Simulation summary

## CaCu2 (Imma, #74)
r²SCAN results
DOS(E_F): 0.36 per eV per atom

## NaPbIn2I6 (R3, #146)
r²SCAN+rVV10 results
DOS(E_F): 0.33 per eV per atom

## La4Pd5Cu2 (P2/m, #10)
r²SCAN results
DOS(E_F): 0.50 per eV per atom

## SrIr2Sn2 (I4/mmm, #139)
r²SCAN results
DOS(E_F): 0.28 per eV per atom

## CaAg10Ga2 (Fmmm, #69)
r²SCAN results
DOS(E_F): 0.29 per eV per atom

## Sc3RuSi3 (C2/m, #12)
r²SCAN results
DOS(E_F): 0.42 per eV per atom

## InMo6S8 (R-3, #148)
r²SCAN results
DOS(E_F): 0.48 per eV per atom

## Co2NiSi2 (P4/mbm, #127)
r²SCAN results
DOS(E_F): 0.54 per eV per atom

## LaIr2SnSb (P4/nmm, #129)
r²SCAN results
DOS(E_F): 0.38 per eV per atom

## Ba3Nb4O12 (Im-3m)
r²SCAN results
DOS(E_F): 0.20 per eV per atom

## TiV (Pm, #6)
r²SCAN results
DOS(E_F): 0.92 per eV per atom

## Cu3Zn7 (C2/m)
r²SCAN results
DOS(E_F): 0.21 per eV per atom

## V2Fe3Co4 (C2/m, #12)
r²SCAN results
DOS(E_F): 0.76 per eV per atom

## Ba13Nb14O42 (P-1, #2)
r²SCAN results
DOS(E_F): 0.24 per eV per atom

## YSc2MgIn4 (R-3m, #166)
r²SCAN results
DOS(E_F): 0.56 per eV per atom

## Pd9AuIn2 (P4/mmm, #123)
r²SCAN results
DOS(E_F): 0.75 per eV per atom